rock-salt ZrP by optB88-vdW → computed band gap 0.00 eV
V3C2F (P-4m2), -2.4% biaxial strain in the (001) plane by PET-OMat-S (machine-learned potential) → energy relative to the unstrained cell 13.96 meV/atom, mean in-plane stress, positive in tension -8.673 GPa
ordered Ga₀.₅Al₀.₅N (Ima2, no. 46) by PBE → energy relative to the P-4m2 order 1.977 meV/atom
ordered MoS₀.₅Se₁.₅ (Pmn2₁, no. 31), -2.4% biaxial strain in the (001) plane, other dimensions held by MACE-MPA-0+D3(BJ) (machine-learned potential) → energy relative to the unstrained cell 18.88 meV/atom, mean in-plane stress, positive in tension -6.729 GPa
Pd2AgCu (Fm-3m) by LDA (remark: doubtful) → density of states within about 0.2 eV of the Fermi level 0.547 states/eV per atom
Ba2RuTaO6 (P4/mmm) by PBEsol → density of states within about 0.2 eV of the Fermi level 0.306 states/eV per atom, spin polarisation near the Fermi level -27.23 %, largest spin moment on one atom 0.712 μB
Mn₆AuAlC₂ (P4/mmm, no. 123) by PBE (remark: doubtful: it includes the strain energy of another functional's geometry) → formation energy -0.12 eV/atom
ZnFeSe₂ (P4̄m2, no. 115), -1% uniaxial strain along [001] by rev-vdW-DF2 → net magnetic moment 0.00 μB/atom
HfWS₂Se₂, nanosheet by PBEsol → density of states within about 0.2 eV of the Fermi level 0.584 states/eV per atom
Ni₆SbSe₂ (I4mm, no. 107) by MACE-MPA-0 (machine-learned potential) → volume 14.2 Å³/atom
TaWCo₆ (P6̄m2, no. 187) by EAM (force field) → lowest optical phonon at the zone centre (negative if imaginary) 41.43 cm⁻¹
CaS3 (Pmm2) by optB86b-vdW (remark: doubtful) → density of states within about 0.2 eV of the Fermi level 0.164 states/eV per atom